{"formula": "Ta3Zr3VBi2", "sg": "P-62m", "xc": "SOGGA", "electronic density of states near the Fermi level (within about 0.2 eV) [states/eV per atom]": 0.945}
{"formula": "ZrFeCo4", "sg": "F-43m", "xc": "HISS", "electronic density of states near the Fermi level (within about 0.2 eV) [states/eV per atom]": 0.262, "spin polarization around the Fermi energy [%]": 24.48, "max. atomic spin moment m_s [μ_B]": 3.324}
{"formula": "Zr8W", "sg": "I4/mmm", "xc": "vdW-DF-cx", "electronic density of states near the Fermi level (within about 0.2 eV) [states/eV per atom]": 1.607}
{"formula": "TiNi4Al5", "sg": "P4/mmm", "case": "under biaxial strain of -1% in the (001) plane", "xc": "DFT (r2SCAN)", "electronic density of states near the Fermi level (within about 0.2 eV) [states/eV per atom]": 0.471, "E_strain [meV per atom]": 2.058, "average in-plane stress (tensile positive) [GPa]": -2.354}
{"formula": "1T-niobium disulfide", "case": "uniaxial strain ∥ [0001]: -1%", "xc": "HSE06+D3(BJ)", "electronic density of states near the Fermi level (within about 0.2 eV) [states/eV per atom]": 0.463, "Fermi velocity averaged over the Fermi surface [10⁵ m/s]": 6.225}
{"formula": "YZnSn", "sg": "P63/mmc", "case": "-0.5% biaxial strain in the (0001) plane", "xc": "AM05", "electronic density of states near the Fermi level (within about 0.2 eV) [states/eV per atom]": 0.473}
{"formula": "Sc2Sn3N4", "sg": "P-3m1", "xc": "hybrid DFT (HSE06)", "electronic density of states near the Fermi level (within about 0.2 eV) [states/eV per atom]": 0.100}
{"formula": "USn", "sg": "Pm-3m", "xc": "DFT (r2SCAN)", "electronic density of states near the Fermi level (within about 0.2 eV) [states/eV per atom]": 1.626, "Fermi velocity averaged over the Fermi surface [10⁵ m/s]": 2.255, "spin polarization around the Fermi energy [%]": 68.65, "max. atomic spin moment m_s [μ_B]": 2.987}